Compound & System & Functional & Remark & Oxygen-17 quadrupolar coupling C_Q [MHz] & Electric field gradient asymmetry parameter \\
\hline
amorphous Ga-Zn oxide (Ga:Zn = 2:1) & O atom (bonded to 3 Zn at 1.86 to 1.90 Å), defect-free, quenched sample 3 & DFT-r2SCAN & such values missed their lab check; a learned potential made the glass & 5.50 & 0.50 \\